First-principles data

At the PBE0-D3(BJ)//ωB97X-D3(BJ) level, the gas-phase ion-pair formation e⁻ + SiHEt → SiEt⁺ + H⁻ + e⁻ (remark: not checked against measurements) shows a thermochemical threshold energy at 0 K of 9.31 eV.
At the PBE0-D3(BJ)//ωB97X-D3(BJ) level, the gas-phase dissociative ionization e⁻ + SnH2(NCMe) → SnH(NCMe)⁺ + H + 2 e⁻ (NCMe: acetonitrile) (remark: not checked against measurements) shows a thermochemical threshold energy at 0 K of 8.47 eV.
According to PBE0-D3(BJ)//ωB97X-D3(BJ), gaseous TiBr (name: titanium monobromide) has a vertical ionization energy of 7.08 eV.
At the DD-r2SCAN level, Si-site Hf neighboring a vacancy on the O sublattice in α-quartz SiO2 (M_tot = 0 μ_B at q = 0, M_tot = 1 μ_B at q = -1) (remark: the same atoms are lower as another defect; such values missed their lab check) shows an emission width at 0 K (hole capture at charge -1) of 0.61 eV.
At the PBE0-D3(BJ)//ωB97X-D3(BJ) level, the gas-phase dissociative electron attachment e⁻ + IrCp(C2H4) → Ir(C2H4)⁻ + Cp (remark: not checked against measurements; a ground state's spin is unsure) shows a thermochemical threshold energy at 0 K of 3.24 eV.
At the ωB97M-V with measured sublimation enthalpies and rev-vdW-DF2's formation energy of the solid level, the reaction Ru(EtCp)2(g) + Al(CH3)3(g) → RuAl(s) + 2.12 cyclo[C(CHCH3)CHCHCHCH](g) + 7/10 H2(g) + 2.16 CH4(g) (remark: this method missed its lab check) shows a reaction enthalpy at 298 K of 0.55 eV.
According to HSE06 on r2SCAN geometries, an O atom (neighbours Zn at 1.98 Å (which has 4 O), Zn at 1.99 Å (4 O), Zn at 2.13 Å (4 O), Zn at 2.15 Å (4 O); H at 2.27 Å; 2.27 Å from the defect) at interstitial H (charge 0; as H on metal; nearest metals Zn at 1.7 Å, Zn at 1.8 Å, Zn at 2.4 Å, Zn at 2.7 Å and Zn at 3.4 Å) in gallium zinc oxide (amorphous, 1 Ga per 5 Zn) (remark: a learned potential made the glass; the structure isn't a minimum in HSE06; this form is never the stable one in HSE06) has an isotropic ¹⁷O hyperfine coupling of -38.0 MHz, a principal ¹⁷O hyperfine value (smallest in size) of -15.3 MHz, a principal ¹⁷O hyperfine value (middle in size) of -15.4 MHz and a principal ¹⁷O hyperfine value (largest in size) of -83.4 MHz.
According to DFT (r2SCAN), silicon dangling bond with two N neighbors and one O neighbor, near the interface between Si(001) and Si4O5N2 (1.9 Å into the amorphous Si4O5N2 from interface 1, total charge 0, reaction: Si-H + NH3 → Si-NH2 + H2) (remark: one path at one site in one model; a route with other bond changes is lower; an end point may not be fully relaxed; more than one step, with one saddle converged; not checked against measurements) has a reverse barrier of 2.55 eV.
According to DD-RSH-CAM, the As interstitial in triclinic HfZrO4 (hafnium zirconium oxide) [P-1, No. 2] (ordered phase of the alloy) has a distance from the As atom to its nearest neighbour, O (charge +5) of 1.73 Å, a distance from the As atom to its nearest neighbour, O (charge +3) of 1.71 Å, a distance from the As atom to its nearest neighbour, O (charge +1) of 2.02 Å, a distance from the As atom to its nearest neighbour, O (charge -1) of 1.88 Å and a distance from the As atom to its nearest neighbour, Zr (charge -3) of 2.51 Å.
At the LAK on r2SCAN geometries level, an In atom (bonded to 6 O; 3.68 Å from the defect) at an O vacancy (charge 0; the missing O was bonded to 2 In and 1 Ga; nearest metals Ga at 1.6 Å, In at 2.0 Å, In at 2.6 Å, In at 2.9 Å and In at 3.7 Å) in indium gallium oxide (amorphous, 3 In per 1 Ga) (remark: such values missed their lab check, which had only other elements; a learned potential made the glass) shows a quadrupole coupling C_Q of ¹¹⁵In of 219 MHz.
According to optB88-vdW//r2SCAN+rVV10, the reaction Ru(tmm)(CO)3 → Ru(tmm)(CO)2* + CO (Ru(tmm)(CO)3 = tricarbonyl(trimethylenemethane)ruthenium) at a full inhibitor layer of 3-hexyne (bound by hexyne + H* → C6H11*; 3.0 per nm²), less one molecule per cell, on hydroxylated monoclinic ZrO2(-111) facet bearing 4.5 bridging OH groups per square nanometer (1.33 nm² supercell) (remark: not checked against measurements; the reference layer relaxed to a lower form; the separated products may be too high) has a reaction energy (from the separated reactants to the separated products) of 1.47 eV.
At the RPBE level, the (22-41)[1-100] symmetric tilt grain boundary in AlB2-type TiB2 (remark: not checked against measurements) shows a grain boundary energy of 2.572 J/m².
At the r2SCAN+rVV10 with PBEsol's Born charges and ε∞ level, Al/F co-substituted rutile TiO2 (1 Ti-site Al and 1 O-site F per 8 f.u.) (most energetically favorable configuration examined, (110) film with 0% biaxial misfit strain, symmetry Cm, ideal rutile parent-cell axes a ≤ b, constant-strain monodomain response at 0 K) (remark: this method missed its lab check; the cell is polar, so this may be a frozen ferroelectric's response; undoped rutile TiO2 comes out much too soft) shows a mean static permittivity of 90.5, a static permittivity normal to the film of 83.2, a static permittivity along a of 77.2, a static permittivity along b of 77.2 and a static permittivity along c of 117.
According to r2SCAN with HSE06 band edges, Cu on Al's site in α-AlF3 [R-3c] (remark: this method missed its lab check on levels) has a zero phonon line (electron capture at charge 0) of 5.95 eV, a relaxation energy (electron capture at charge 0) of 1.42 eV, a mean phonon energy (electron capture at charge 0) of 83 meV, a lower bound on the Huang Rhys factor (electron capture at charge 0) of 17.1, a classical barrier to nonradiative capture (electron capture at charge 0) of 3.61 eV and an emission width at 300 K (electron capture at charge 0) of 0.84 eV.
According to PBEsol ΔSCF on r2SCAN geometries, a Zr atom (bonded to 7 O at 1.99 to 2.79 Å; bonded to the added O; 3.6 Å into the amorphous ZrO2 from the electrode's outer plane) at interstitial O (1.7 Å into the amorphous ZrO2 from the electrode's outer plane) in a stack of amorphous ZrO2 between TiN(001) electrodes with 5.2 more O per nm² (remark: atoms' shifts narrowly missed their lab check; one small model of the interface; includes a wider rearrangement of the stack; atoms move off their sites; the oxide's binding energies are probably too high) has a difference of the Zr 3d binding energy from that of gaseous ZrF4 (the solid's counted from the Fermi level, and the gas's from the vacuum level) of -9.62 eV.
At the r2SCAN+rVV10 level, the RP-type layered perovskite Ba2ZrO4 (pseudomorphic (001) layer, equibiaxial strain 0%, crystal symmetry I4/mmm) (remark: not checked against measurements; functionals give different space groups) shows a strain energy relative to the stress-free cell of 0.0 meV per formula unit and a mean in-plane stress (positive if tensile) of 0.0 GPa.
At the rev-vdW-DF2 level, cyclo[CH(SiH2)CHCHCHCH]* → cyclo[CH(SiH)CHCHCHCH]* + H* on δ-Ni2Si(100) with Ni termination, lattice axes ordered b < a < c (remark: this method missed its lab check) shows an activation barrier from the adsorbed reactant of 0.24 eV.
At the r2SCAN+rVV10 level, a Si dangling bond (backed by three N) near the interface of Si3N4 on the polar faces of Al0.25Ga0.75N (1.0 Å into the amorphous Si3N4 from interface 2, the N face, (000-1), of Al0.25Ga0.75N against Si3N4, total charge 0, reaction: Si• + H2 → Si-H + H) (remark: one path at one site in one model; not checked against measurements) shows a forward barrier of 0.57 eV.
At the HSE06-D3(BJ)//r2SCAN+rVV10 level, the etch reaction YF3(s) + HCOOH(g) → YF2(HCOO)(g) + HF(g) of YF3 bulk phase [Pnma] (remark: only r2SCAN+rVV10 has a lab check's verdict) shows an overall reaction energy per atom removed of 4.09 eV.
According to B3LYP-D4/C-PCM, the intermediate in the aqueous cleavage of the Ga-O bond of Ga(OH)2(H2O)-OIn(OH)2(H2O) (a cluster model of an oxide of In, Ga, Zn or Sn, such as IGZO or ITO) by HF (3 further explicit waters, etchant at 1 mol/L, a path on which the metal first binds the new group; at this point: with the bond whole and a new group other than water on the metal) has a Ga-O distance (bond to the leaving group) of 1.923 Å, a Ga-F distance (new bond) of 1.948 Å and an angle between the new bond and the bond to the leaving group of 90 degrees.
According to HSE06 on r2SCAN geometries, an O atom (bonded to 2 In and 1 Ga; 3.13 Å from the defect) at an O vacancy holding two H (charge 0; as two H on metals; the missing O was bonded to 1 In, 1 Ga and 1 Zn; nearest metals Ga at 1.8 Å, Zn at 2.2 Å, In at 2.3 Å, Zn at 2.8 Å and Ga at 3.6 Å) in amorphous InGaZnO4 (remark: such values missed their lab check; a learned potential made the glass; includes a lasting rearrangement of the glass) has a quadrupole coupling C_Q of ¹⁷O of 6.86 MHz.
According to ωB97M-V/SMD//B3LYP-D4 with 12 explicit outer waters, the aqueous species Al(C10H12N2O8)⁻ (octahedral, singlet, ligand bound by 2 amine N and 4 carboxyl O; ligand, in any protonation state: ethylenediaminetetraacetate) has a total intrinsic atomic orbital charge on the outer waters of -0.44 e.
According to TASK on r2SCAN+rVV10 geometries, a shorted capacitor of tetragonal (P4mm) PbTiO3 (001) between Ir-ended IrAl(001) electrodes (17 cation planes thick, ending in TiO2, CsCl-type IrAl strained to fit the film, abrupt single-domain model) (remark: not checked against measurements; the electrode is strained by up to 8.3%; carriers spilled into the film in r2SCAN+rVV10, so barriers and fields reflect a pinned band edge, not the interface) has an out-of-plane electric field in the film (negative if it opposes the polarization) of -3.4 MV/cm.
According to r2SCAN+rVV10, the reaction HF(g) → F(surface) + 1/2 H2(g) on initially bare Si0.5Ge0.5(100), with buckled dimers (p(2×2)), after adsorbing 9.8 F per nm² (1.23 nm² surface cell) (remark: this method missed its lab check on metals; a rebuilt layer, which a real surface needn't reach; one random arrangement of the alloy) has a mean reaction energy (from zero up to this coverage) of -1.71 eV.